{"formula": "adsorbate-free Rh(111)", "case": "surface Rh atom (bonded to H and 9 Rh; level with the adsorbate-free surface's top heavy atom; one of 2 alike) beside reacted SiH2I2 (split into SiH (on Rh), H (on Rh) and 2 × I (on Rh)), coverage 1.01 × 10¹⁴ cm⁻²", "xc": "RPBE ΔSCF on r2SCAN+rVV10 geometries", "remark": "its lab check passed, but had no case like this; other products may be lower", "core-level Rh 3d5/2 binding energy (from the Fermi level, calibrated to one measured line) [eV]": 306.74, "core-level Rh 3d5/2 binding-energy shift (relative to the substrate's own line) [eV]": -0.48}